r²SCAN, for its lowest face gives Ba$_{3}$Ti$_{3}$O$_{8}$ (#12) a surface energy of 0.86 J/m2 and a work function of 2.27 eV.

r²SCAN+rVV10, for its lowest face predicts that PbS$_{2}$ (#140) has a surface energy of 0.42 J/m2 and an ionization potential of the surface of 4.30 eV.

r²SCAN+rVV10, for its lowest face gives Sc$_{7}$SbS$_{5}$ (#63) a surface energy of 0.90 J/m2 and a work function of 3.13 eV.

r²SCAN+U, for its lowest face predicts that layered perovskite Sr$_{2}$VO$_{4}$ has a surface energy of 0.67 J/m2 and an ionization potential of the surface of 2.17 eV.